Simulation summary

Si3GeO8 (space group P1, #1), neutral antisite Ge on the Si sublattice (GeSi) (site 2 of 3), 24-atom supercell
functional: HSE06@PBE
computed max. energy gap near E_F: 6.627 eV
computed HOMO-LUMO energy gap ΔE_HL: 6.627 eV

SiGe (space group R-3m, #166)
functional: AM05
computed max. energy gap near E_F: 0.338 eV
computed HOMO-LUMO energy gap ΔE_HL: 0.338 eV
experiment: Si0.5Ge0.5 (alloy, amorphous): optical gap 1.45 eV (film, hydrogenated a-Si,Ge:H, about 50 at.% Ge, glow discharge, Tauc plot)

W4S7Se (space group P3m1, #156), neutral S interstitial (S_i), 48-atom supercell
functional: PBE+D3(BJ)
computed max. energy gap near E_F: 0.518 eV
computed HOMO-LUMO energy gap ΔE_HL: 0.518 eV

InGaSe2 (space group P3m1, #156)
functional: rSCAN
computed max. energy gap near E_F: 0.922 eV
computed HOMO-LUMO energy gap ΔE_HL: 0.922 eV

Ge3Si11 (space group Cm)
functional: r²SCAN0
computed max. energy gap near E_F: 1.763 eV
computed HOMO-LUMO energy gap ΔE_HL: 1.763 eV

Ta3VO10 (space group Pm)
functional: RPBE
computed max. energy gap near E_F: 1.468 eV
computed HOMO-LUMO energy gap ΔE_HL: 1.468 eV

ZrTi2S6 (space group P-3m1)
functional: hybrid DFT (HSE06)
computed max. energy gap near E_F: 0.821 eV
computed HOMO-LUMO energy gap ΔE_HL: 0.821 eV

CdI2-type hafnium disulfide, Sc on the Hf site (ScHf), biaxial ε_∥ = +3% on (0001), doping level 1/9
functional: hybrid DFT (HSE06)
computed max. energy gap near E_F: 1.382 eV
computed HOMO-LUMO energy gap ΔE_HL: 0.000 eV
maximum spin magnetic moment on a single atom: 0.051 μ_B
experiment: undoped HfS2 (P-3m1): band gap 1.96 eV (indirect)

SnGeSSe (space group R3m), neutral Se-on-S antisite, 28-atom cell
functional: DFT (PBE)
computed max. energy gap near E_F: 0.357 eV
computed HOMO-LUMO energy gap ΔE_HL: 0.357 eV

WMo3O12 (space group Pm, #6), N on the O site (NO) (site 10 of 12), with 8.33% nitrogen
functional: revPBE
computed max. energy gap near E_F: 0.224 eV
computed HOMO-LUMO energy gap ΔE_HL: 0.000 eV

Se (selenium) (space group P3121, #152)
functional: HSE06@PBE
computed max. energy gap near E_F: 1.048 eV
computed HOMO-LUMO energy gap ΔE_HL: 1.048 eV
experiment: band gap 1.86 eV

Al2AsSb (space group P2, #3)
functional: HSE06@PBE
computed max. energy gap near E_F: 1.709 eV
computed HOMO-LUMO energy gap ΔE_HL: 1.709 eV